r²SCAN predicts that a N–Mg defect pair (N_O–Mg_Al) in corundum (alumina) (charge +3, C1 symmetry, atom: the defect's N, with 2 O and 1 Mg as neighbours) has a largest wavenumber from the one-atom partial Hessian (rest of the lattice frozen) of 934 cm-1, an Einstein-oscillator wavenumber ν̃_E for one atom vibrating along its second-stiffest axis in an otherwise rigid lattice of 748 cm-1 and an Einstein wavenumber along the softest principal axis (all other atoms fixed) of 396 cm-1.